Calculated properties

CoNiB2 (space group Amm2) was studied in MACE-MPA-0 (machine-learned potential), where its volume equals 7.9 Å³/atom.